Simulation summary

Within PBE0-D3(BJ)//ωB97X-D3(BJ), the gas-phase dissociative ionization e⁻ + Hf(NMe2)(OMe) → Hf(NMe2) + OCH3⁺ (rearranged) + 2 e⁻ (remark: not checked against measurements) is found to have a thermochemical threshold at 0 K of 12.32 eV.
Within HSE06, an O vacancy near the interface of amorphous HfO2 on amorphous InGaZnO4 (2.0 Å into the amorphous InGaZnO4 from interface 2, at a site bonded to 2 Ga + 1 In + 1 Zn) (remark: one site in one model) is found to have a total spin magnetization in charge state 0 of 0.00 Bohr magnetons and a d(Ga–Ga), shortest across the vacancy in the 0 charge state of 2.49 Å.
An O atom (bonded to 3 Ga; 3.60 Å from the defect) at an O vacancy (charge 0; the missing O was bonded to 3 Ga; nearest metals Ga at 1.3 Å, Ga at 1.8 Å, Ga at 1.9 Å, Ga at 3.2 Å and Ga at 3.4 Å) in amorphous Ga2O3 was studied in r2SCAN (remark: not checked against measurements; a learned potential made the glass; includes a lasting rearrangement of the glass; with the core hole its sign may differ), where its ΔEB(O 1s, initial state) with respect to the pristine-film O average equals 0.89 eV and its initial-state chemical shift of the O 1s XPS binding energy from the same atom's defect-free value equals 0.04 eV.
A C atom (bonded to 3 H and Al; one of 2 alike) of intact adsorbed AlMe2Cl on NH2/NH-terminated a-Si3N4 (4.3 NH2 nm⁻², 4.3 NH nm⁻²) (0.86 nm⁻² coverage) was studied in r2SCAN on r2SCAN+rVV10 geometries (remark: one small patch, and a learned potential made the glass; the surface is metastable, as it has a lower form), where its ground-state Bader charge of C equals -0.69 e, its final-state Bader charge of C, including the core-hole charge equals -1.35 e, its Bader electrons gained by the adsorbate upon core-hole creation (overestimates the charge transfer) equals 0.08 and its difference between the highest and lowest initial-state C 1s shifts of like atoms equals 0.13 eV.
Within r2SCAN, an In atom (neighbours O at 2.12, 2.14, 2.15 and 2.19 Å; nearest metal Zn at 3.10 Å; 2.06 Å from the defect) with the most spin in its sphere at an O vacancy (charge +1; the missing O was bonded to 3 In; nearest metals In at 2.1 Å, In at 2.2 Å, In at 2.3 Å, Ga at 3.0 Å and Ga at 3.4 Å) in amorphous In-Ga-Zn oxide (In:Ga:Zn = 3:2:1) (remark: not checked against measurements; a learned potential made the glass; it may ionize in a larger cell; this method's Ga and In couplings were 30 to 70% too small in two measured radicals; the isotropic part lacks core polarization; this form is never the stable one in HSE06) is found to have an A_iso(¹¹⁵In) of 2486 MHz, a ¹¹⁵In hyperfine coupling tensor principal component (smallest in magnitude) of 2420 MHz, a ¹¹⁵In hyperfine coupling tensor principal component (intermediate in magnitude) of 2423 MHz and a ¹¹⁵In A-tensor principal value (largest by absolute value) of 2615 MHz.
Within PBEsol on rescaled r2SCAN geometries, the V_Pt–C complex in Al2 Pt1 in Fm-3m (C coordinated by 8 Al, vacancy formation energy included, C from CH4 releasing H2, removed Pt referenced to elemental Pt) (remark: not checked against measurements) is found to have a solution energy E_sol excluding zero-point energy of 5.01 eV and a ΔE_sol (with r2SCAN ZPE correction) of 4.39 eV.
Within r2SCAN+rVV10, anatase TiO2 with 2 La for Ti and 2 F for O in 8 formula units (lowest arrangement found, stress-free, space group P-1) (remark: not checked against measurements; the anatase cell is partly reconstructed) is found to have an effective CN of La atoms of 6.8, a maximum displacement of lanthanum atoms from their ideal sites of 0.65 Å, a maximum displacement of oxygen atoms from their ideal sites of 1.14 Å and a maximum displacement of fluorine atoms from their ideal sites of 0.93 Å.
Within PBE0-D3(BJ)//ωB97X-D3(BJ), the gas-phase silylation reaction TiF4 + SiH4 → Ti(SiH3)F3 + HF (remark: not checked against measurements) is found to have an enthalpy of reaction at 298 K of 182.9 kJ mol⁻¹.
Within PBE0-D3(BJ)//ωB97X-D3(BJ), the gas-phase ion-pair formation e⁻ + NH → N⁺ + H⁻ + e⁻ (remark: not checked against measurements) is found to have a thermochemical threshold at 0 K of 17.58 eV.
Within LAK on r2SCAN geometries, an In atom (neighbours O at 2.02, 2.07, 2.14, 2.18 and 2.28 Å; nearest metal Zn at 3.03 Å; 2.74 Å from the defect) at an O vacancy holding one H (charge 0; as H on metal; the missing O was bonded to 2 In and 1 Ga; nearest metals Ga at 2.1 Å, Ga at 2.3 Å, In at 2.5 Å, In at 2.7 Å and In at 3.4 Å) in am-InGaZnO4 (remark: a learned potential made the glass; it may ionize in a larger cell; this form is never the stable one in HSE06) is found to have a local s spin magnetization inside the PAW sphere of 0.007 electrons, an on-site p spin magnetisation within the PAW radius of 0.003 electrons and a d spin density integrated over the atom's PAW sphere of 0.001 electrons.
The band of the bend of SiH bonded to two Ge (mixed with the bend of H bonded to two Si; the lower in wavenumber of 2 such; one mode per cell) at the reacting site after the step H* + H* → H2(g) (with both atoms from the first of two neighbouring top atoms that aren't dimerised (SiH-H and SiH-H); each site atom also has an outer H) on H-covered Ge(001)-2×1, with its top layer of Si (computational cell 2.6 nm² in area) was studied in PBEsol (remark: not checked against measurements; the product may have lower forms), where its surface-normal component of the infrared intensity per cell equals 0.0 km/mol.
Within scalar-relativistic MP2, an isolated pair of neutral B and Cu atoms (lowest electronic state found, relative to the separate atoms) (remark: not checked against measurements) is found to have a pair interaction energy at an interatomic distance of 0.35 Å of 818.1 eV, a pair interaction energy at an interatomic distance of 0.4 Å of 588.6 eV, a pair interaction energy at an interatomic distance of 0.45 Å of 431.2 eV, a pair interaction energy at an interatomic distance of 0.5 Å of 316.7 eV, a pair interaction energy at an interatomic distance of 0.6 Å of 170.9 eV and a pair interaction energy at an interatomic distance of 0.7 Å of 93.55 eV.
The band of the N-H stretch of weakly hydrogen-bonded NH bonded to two Si (one mode per cell) at the reacting site after the step N-H* + SiMe3(NMe2) → N-SiMe3* + HNMe2 on α-cristobalite SiO2(101) with 4.9 NH2 per nm² (1.6 nm² cell) was studied in rev-vdW-DF2 (remark: such values missed their lab check in r2SCAN+rVV10; one of several forms of this termination; the product may have lower forms), where its harmonic normal-mode frequency equals 3280 1/cm.
The etch step (*Si)2(*SiH)SiH + HCl(g) → (*Si)2SiHCl + *SiH2 (HCl breaking the Si-Si dimer bond; doped with As; As in place of a subsurface Si, two bonds from the site) on Si(100)-(2×1), with one H on each dimer atom (1.18 nm² cell) was studied in r2SCAN+rVV10, where its change in surface-normal dipole per cell at the TS vs. the pre-reaction surface (outward positive) equals -0.66 e Å, its Hirshfeld atomic charge q(Cl) of the reacting atom at the TS equals -0.20 e and its Hirshfeld atomic charge q(H) of the reacting atom at the TS equals -0.02 e.
an O-vacancy defect near the Hf0.5Zr0.5O2(100) (orthorhombic)/SiO2 (amorphous) interface (1.8 Å into the amorphous SiO2 from interface 1, total charge 0, reaction: Si-Si + H2O → Si-OH + H-Si) was studied in RPBE + transition-state theory with a kT/h prefactor (remark: one path at one site in one model; the bonds that change differ from those named; not checked against measurements), where its order of magnitude, log10(k/s⁻¹), of the forward rate with zero-point vibrational energy correction at 125 °C equals -13.4, its order of magnitude, log10(k/s⁻¹), of the forward rate with zero-point vibrational energy correction at 400 °C equals -2.4, its log10 k_−1 (k_−1 in s⁻¹, reverse step, ZPE-corrected) at 125 °C equals -4.5 and its log10 k_−1 (k_−1 in s⁻¹, reverse step, ZPE-corrected) at 400 °C equals 2.9.
Within PBE0-D3(BJ)//ωB97X-D3(BJ), the gas-phase dissociative ionization e⁻ + TiCl(OEt) → Ti(OEt) + Cl⁺ + 2 e⁻ (remark: not checked against measurements; a ground state's spin is unsure) is found to have a thermochemical threshold at 0 K of 18.19 eV.